Simulation summary

Within ωB97M-V//ωB97X-D3(BJ), the gas-phase dissociative electron attachment e⁻ + NbF4(NEtMe) → NbF3(NEtMe)⁻ + F (remark: not checked against measurements) is found to have a minimum energy thermochemically required for the reaction at 0 K of 4.31 eV.
Within CCSD(T)//ωB97X-D3(BJ), the gas-phase dissociative ionization e⁻ + Mg(EtCp)F → Mg(EtCp) + F⁺ + 2 e⁻ (remark: not checked against measurements) is found to have a minimum energy thermochemically required for the reaction at 0 K of 23.45 eV.
the gas-phase dissociative ionization e⁻ + Ti(CH2Ph)Cl3 → TiCl3 + CH2Ph⁺ + 2 e⁻ was studied in PBE0-D3(BJ)//ωB97X-D3(BJ) (remark: not checked against measurements), where its minimum energy thermochemically required for the reaction at 0 K equals 9.06 eV.
Within B2GP-PLYP-D3(BJ)//ωB97X-D3(BJ), the gas-phase dissociative ionization e⁻ + Ti(SiH3)(NMe2)3 → Ti(SiH3)(NMe2)2⁺ (rearranged) + NMe2 + 2 e⁻ (remark: not checked against measurements; a ground state's spin is unsure) is found to have a minimum energy thermochemically required for the reaction at 0 K of 9.96 eV.
Within r²SCAN-D4//ωB97X-D3(BJ), the gas-phase dissociative electron attachment e⁻ + Mn(OH)(hfac) → Mn(hfac)⁻ + OH (hfac: hexafluoroacetylacetonato) (remark: not checked against measurements) is found to have a minimum energy thermochemically required for the reaction at 0 K of 2.09 eV.
Within CCSD(T)//ωB97X-D3(BJ), the gas-phase dissociative ionization e⁻ + InMe2(dmp) → InMe(dmp) + CH3⁺ + 2 e⁻ (dmp: 3-dimethylaminopropyl) (remark: not checked against measurements) is found to have a minimum energy thermochemically required for the reaction at 0 K of 12.64 eV.
the gas-phase ion-pair formation e⁻ + SiBr(NMe2)3 → SiBr(NMe2)2⁻ + NMe2⁺ (rearranged) + e⁻ was studied in r²SCAN-D4//ωB97X-D3(BJ) (remark: not checked against measurements), where its minimum energy thermochemically required for the reaction at 0 K equals 8.17 eV.
Within PBE0-D3(BJ)//ωB97X-D3(BJ), the gas-phase dissociative ionization e⁻ + SeMe(OSiMe3) → Se(OSiMe3) + CH3⁺ + 2 e⁻ (remark: not checked against measurements) is found to have a minimum energy thermochemically required for the reaction at 0 K of 12.53 eV.